Computed values

ωB97X-D3(BJ) gives the gas-phase protolysis TaH3Cp2 + CH3SH → TaH3(CH3S)Cp + CpH a Ta-S distance (new bond in the first product) of 2.34 Å, a Ta-S Mayer bond order (new bond in the first product) of 1.15, a Hirshfeld charge on the Ta in the first product of 0.28 e, a H-C distance (new bond in the second product) of 1.11 Å and a H-C Mayer bond order (new bond in the second product) of 0.92.